Task: estimate the HSE06 hybrid DFT result for oxygen-site nitrogen (next to 2 Mo) in MoO₃ (Pnna, no. 52) (substitution level 1/24).
Answer: a-axis length 5.620 Å, lattice constant b 7.257 Å, lattice parameter c 5.613 Å, mean dopant–neighbour distance over the 2 closest atoms 1.925 Å and relative change in mean atomic volume 1.114 %

Q: What does r2SCAN meta-GGA give for Pb substituting for Sn in MgTi4SnC2 (P-6m2) (1 in 4)?
A: The a-axis length is 3.142 Å, the lattice parameter c is 14.32 Å, the mean dopant–neighbour distance over the 12 closest atoms is 3.063 Å and the relative change in mean atomic volume is 0.591 %.

Q: What does r²SCAN+D3(BJ) give for SnPdS₄ (P2/m, no. 10)?
A: The a-axis length is 5.509 Å, the lattice constant b is 3.608 Å, the lattice parameter c is 6.192 Å and the lattice angle β of the conventional cell is 90.85 degrees.

Task: estimate the r2SCAN meta-GGA result for indium-site lead in Al₃InBAs₅ (R3m, no. 160) (substitution level 1/4).
Answer: a-axis length 3.967 Å, lattice parameter c 49.31 Å, mean dopant–neighbour distance over the 4 closest atoms 2.704 Å and relative change in mean atomic volume 0.898 %

Q: What does r2SCAN meta-GGA give for gallium-site aluminum (next to 4 Co and 4 Fe) in Ga₄Co₃Fe (P4/mmm, no. 123) (25% Al doping) (remark: doubtful: the cells may be in different spin or electronic states, so their differences needn't come from the stated change)?
A: The a-axis length is 2.900 Å, the lattice parameter c is 11.21 Å, the mean dopant–neighbour distance over the 8 closest atoms is 2.493 Å and the relative change in mean atomic volume is -1.520 %.

Task: estimate the r2SCAN meta-GGA result for In₈CoY₂ (Cmmm, no. 65).
Answer: a-axis length 6.444 Å, lattice constant b 6.475 Å and lattice parameter c 12.08 Å

Task: estimate the r2SCAN meta-GGA result for WNbTa₂Si₈ (P2/m, no. 10).
Answer: a-axis length 6.511 Å, lattice constant b 3.250 Å and lattice parameter c 8.705 Å

Q: What does r2SCAN meta-GGA give for Al₂AgNi (P4/mmm, no. 123)?
A: The a-axis length is 2.886 Å and the lattice parameter c is 6.683 Å.

Task: estimate the r2SCAN meta-GGA result for Ti5Nb3C4 (Cm).
Answer: a-axis length 10.62 Å, lattice constant b 6.100 Å and lattice parameter c 6.114 Å

Task: estimate the r2SCAN meta-GGA result for magnesium-site zinc in GaIn₉Mg₂ (P4/mmm, no. 123) (substitution level 1/4).
Answer: a-axis length 4.572 Å, lattice parameter c 13.84 Å, mean dopant–neighbour distance over the 12 closest atoms 3.210 Å and relative change in mean atomic volume -0.662 %

Q: What does HSE06 hybrid DFT give for oxygen-site nitrogen (site 3 of 9) in Nb₂TaK₃O₉ (Pm, no. 6) (substitution level 1/18)?
A: The a-axis length is 3.998 Å, the lattice constant b is 3.992 Å, the lattice parameter c is 12.22 Å, the mean dopant–neighbour distance over the 2 closest atoms is 2.051 Å and the relative change in mean atomic volume is 1.116 %.

Q: What does r2SCAN meta-GGA give for gallium-site silicon in GaMg₃Ca₂ (R3̄m, no. 166) (12.5% Si doping)?
A: The a-axis length is 6.000 Å, the lattice parameter c is 14.78 Å, the mean dopant–neighbour distance over the 6 closest atoms is 2.992 Å and the relative change in mean atomic volume is -0.428 %.

Task: estimate the GGA-PBEsol result for Cu substituting for Si in Fe3Si (Fm-3m) (1 in 8).
Answer: a-axis length 5.539 Å, mean dopant–neighbour distance over the 8 closest atoms 2.433 Å and relative change in mean atomic volume 0.609 %

Task: estimate the r2SCAN meta-GGA result for YLa₄Ca (P4/mmm, no. 123).
Answer: a-axis length 3.775 Å, lattice parameter c 15.80 Å, theoretical density 5.050 g/cm3, average nearest-neighbor distance 3.659 Å and separation of the closest pair of atoms 3.627 Å

Q: What does r2SCAN meta-GGA give for nitrogen-site arsenic (site 3 of 7) in In₃Sc₄N₇ (Imm2, no. 44) (substitution level 1/14)?
A: The a-axis length is 3.284 Å, the lattice constant b is 4.679 Å, the lattice parameter c is 23.00 Å, the mean dopant–neighbour distance over the 6 closest atoms is 2.532 Å and the relative change in mean atomic volume is 5.809 %.

Q: What does r2SCAN meta-GGA give for strontium-site zirconium in cubic FeSrO₃ (substitution level 1/7)?
A: The a-axis length is 3.846 Å and the relative change in mean atomic volume is 1.433 %.

Q: What does r2SCAN meta-GGA give for Sc₅Te₃ (P6₃/mcm, no. 193)?
A: The a-axis length is 8.518 Å and the lattice parameter c is 5.785 Å.

Q: What does r2SCAN meta-GGA give for boron-site phosphorus in Mg₃BN₃ (P4/mmm, no. 123) (substitution level 1/8)?
A: The a-axis length is 3.088 Å, the lattice parameter c is 7.822 Å, the mean dopant–neighbour distance over the 2 closest atoms is 1.616 Å and the relative change in mean atomic volume is -0.067 %.

Q: What does r2SCAN meta-GGA give for Al₂Ga₃In₃N₈ (Pm, no. 6)?
A: The a-axis length is 5.730 Å, the lattice constant b is 3.285 Å and the lattice parameter c is 10.72 Å.

Task: estimate the r2SCAN meta-GGA result for Ti₆NO₂ (P3̄1m, no. 162).
Answer: a-axis length 5.138 Å and lattice parameter c 4.767 Å

Task: estimate the r2SCAN meta-GGA result for tantalum-site lead in alpha-Ta₂C (substitution level 1/18).
Answer: a-axis length 3.119 Å, lattice parameter c 4.992 Å, mean dopant–neighbour distance over the 3 closest atoms 2.511 Å and relative change in mean atomic volume 1.593 %

Q: What does r2SCAN meta-GGA give for Ta3W12Mo (C2/m)?
A: The a-axis length is 7.806 Å, the lattice constant b is 4.508 Å and the lattice parameter c is 14.95 Å.

Task: estimate the GGA-PBEsol result for Sn₅AlGe₈Te₁₄ (Cm, no. 8) (middle pair).
Answer: a-axis length 14.71 Å, lattice constant b 8.495 Å, lattice parameter c 25.22 Å and shortest Al–Al distance 7.488 Å

Q: What does r2SCAN meta-GGA give for ScTaCr4 (F-43m)?
A: The a-axis length is 6.960 Å.

Task: estimate the r2SCAN meta-GGA result for tellurium-site phosphorus (5-fold site) in PtNa₂Te₂ (Cmc2₁, no. 36) (substitution level 1/12).
Answer: a-axis length 3.917 Å, lattice constant b 11.40 Å, lattice parameter c 12.13 Å, mean dopant–neighbour distance over the 2 closest atoms 2.313 Å and relative change in mean atomic volume -1.398 %

Task: estimate the GGA-PBEsol result for Ni substituting for Co in inverse Heusler Fe2CoSi (F-43m) (1 in 8).
Answer: a-axis length 5.540 Å, mean dopant–neighbour distance over the 8 closest atoms 2.418 Å and relative change in mean atomic volume 0.343 %

Task: estimate the r2SCAN meta-GGA result for indium-site mercury in wolframite-type VInO₄ (substitution level 1/4).
Answer: a-axis length 4.766 Å, lattice constant b 5.690 Å, lattice parameter c 4.966 Å, mean dopant–neighbour distance over the 6 closest atoms 2.274 Å and relative change in mean atomic volume 2.120 %

Q: What does r2SCAN meta-GGA give for Al substituting for Si (site 1 of 2) in Zr2Si (P31m) (1 in 9)?
A: The a-axis length is 7.397 Å, the lattice parameter c is 3.799 Å, the mean dopant–neighbour distance over the 9 closest atoms is 2.821 Å and the relative change in mean atomic volume is 0.862 %.

Q: What does r2SCAN meta-GGA give for tin-site indium in Sn₂Tl₂S₃ (C2/c, no. 15) (substitution level 1/8)?
A: The a-axis length is 14.51 Å, the lattice constant b is 8.093 Å, the lattice parameter c is 7.110 Å, the mean dopant–neighbour distance over the 4 closest atoms is 2.673 Å and the relative change in mean atomic volume is -0.028 %.

Task: estimate the r2SCAN meta-GGA result for Cr₂FeO₄ (Cmcm, no. 63).
Answer: a-axis length 2.872 Å, lattice constant b 9.428 Å and lattice parameter c 9.791 Å

Task: estimate the r2SCAN meta-GGA result for Pd substituting for Ni in MgNiSn2 (Cmmm) (1 in 9).
Answer: a-axis length 4.609 Å, lattice constant b 11.96 Å, lattice parameter c 3.096 Å, mean dopant–neighbour distance over the 10 closest atoms 2.798 Å and relative change in mean atomic volume 0.833 %

Task: estimate the r2SCAN meta-GGA result for Cl substituting for O (site 4 of 4) in SrTiP2O8 (C2/c) (6.25% Cl).
Answer: a-axis length 16.83 Å, lattice constant b 5.286 Å, lattice parameter c 8.373 Å, mean nearest-neighbor distance d_NN of the dopant site 2.033 Å and relative change in mean atomic volume 4.886 %